Calculated properties

Boltzmann equation in PET-OMat, on a structure that the potential relaxed and DFT didn't predicts that Zn3WO6 (space group Pa-3) (temperature: 300) has a mean lattice thermal conductivity κ_L at 300 K (BTE, machine learning potential) of 2.26 W/mK, a κ_L along the highest-κ_L direction (BTE, MLIP, 300 K) of 2.26 W/mK, a lattice thermal conductivity along the least conductive direction at 300 K (BTE, machine-learned potential) of 2.26 W/mK, a highest-to-lowest directional ratio of lattice thermal conductivity κ_l at 300 K obtained by solving the BTE with a machine learning potential (MLP) of 1.00, an average isotopically pure lattice thermal conductivity at 300 K (BTE, machine-learning potential) of 2.27 W/mK and an average phonon linewidth as a percentage of frequency at 300 K from a BTE calculation with a machine learning potential (MLP) of 4.65 %.

Boltzmann equation in PET-MAD, on a structure that the potential relaxed and DFT didn't predicts that Lu2HfS5 (space group C2/m) (temperature: 300) has a mean lattice thermal conductivity κ_L at 300 K (BTE, machine learning potential) of 3.80 W/mK, a κ_L along the highest-κ_L direction (BTE, MLIP, 300 K) of 6.45 W/mK, a lattice thermal conductivity along the least conductive direction at 300 K (BTE, machine-learned potential) of 1.20 W/mK, a highest-to-lowest directional ratio of lattice thermal conductivity κ_l at 300 K obtained by solving the BTE with a machine learning potential (MLP) of 5.35, an average isotopically pure lattice thermal conductivity at 300 K (BTE, machine-learning potential) of 3.81 W/mK and an average phonon linewidth as a percentage of frequency at 300 K from a BTE calculation with a machine learning potential (MLP) of 1.70 %.

Boltzmann equation in PET-MAD, on a structure that the potential relaxed and DFT didn't gives Ag2Ba3Te7 (space group P63/mcm) (temperature: 300) a mean lattice thermal conductivity κ_L at 300 K (BTE, machine learning potential) of 0.43 W/mK, a κ_L along the highest-κ_L direction (BTE, MLIP, 300 K) of 0.59 W/mK, a lattice thermal conductivity along the least conductive direction at 300 K (BTE, machine-learned potential) of 0.36 W/mK, a highest-to-lowest directional ratio of lattice thermal conductivity κ_l at 300 K obtained by solving the BTE with a machine learning potential (MLP) of 1.66, an average isotopically pure lattice thermal conductivity at 300 K (BTE, machine-learning potential) of 0.44 W/mK and an average phonon linewidth as a percentage of frequency at 300 K from a BTE calculation with a machine learning potential (MLP) of 5.09 %.

Boltzmann equation in PET-MAD, on a structure that the potential relaxed and DFT didn't gives LuCu6ScIn4O12 (space group P-31m) (temperature: 300, grain: 50) a mean lattice thermal conductivity κ_L at 300 K (BTE, machine learning potential) of 10.31 W/mK, a κ_L along the highest-κ_L direction (BTE, MLIP, 300 K) of 10.36 W/mK, a lattice thermal conductivity along the least conductive direction at 300 K (BTE, machine-learned potential) of 10.19 W/mK, a highest-to-lowest directional ratio of lattice thermal conductivity κ_l at 300 K obtained by solving the BTE with a machine learning potential (MLP) of 1.02, an average isotopically pure lattice thermal conductivity at 300 K (BTE, machine-learning potential) of 10.46 W/mK and an average phonon linewidth as a percentage of frequency at 300 K from a BTE calculation with a machine learning potential (MLP) of 1.42 %.